Computed values

| crystal | space group | method | calculated band gap [eV] |
|---|---|---|---|
| antimony(III) oxide fluoride (SbOF) | P2<sub>1</sub>/c | DFT-HSE06 | 4.40 |
| SnGe3Cl8 | P1 | r2SCAN+rVV10 | 3.23 |
| Na<sub>2</sub>U<sub>2</sub>O<sub>5</sub>F<sub>2</sub> | I4/mmm | DFT-HSE06 | 3.85 |
| BaHfZnAs3 | P21/m | DFT-HSE06 | 0.00 |
| AgCdF₆ | P-1, #2 | DFT-HSE06 | 1.84 |
| half-Heusler ScPtSb | - | GW (G0W0 from r2SCAN) | 0.79 |
| rubidium ozonide (RbO<sub>3</sub>) | P2<sub>1</sub> | DFT-r2SCAN | 1.62 |
| Y<sub>2</sub>MgNiO<sub>6</sub> | P2<sub>1</sub>/c | r2SCAN+U | 1.93 |
| Mg<sub>2</sub>SnCl<sub>6</sub> | P-31m | DFT-HSE06 | 4.43 |
| MnUSe<sub>4</sub> | P2/m | r2SCAN+rVV10 | 0.00 |
| YNiRhSi<sub>2</sub> | I-4m2 | DFT-HSE06 | 0.00 |
| FrCoCl<sub>3</sub> | P6<sub>3</sub>/mmc | DFT-HSE06 | 4.35 |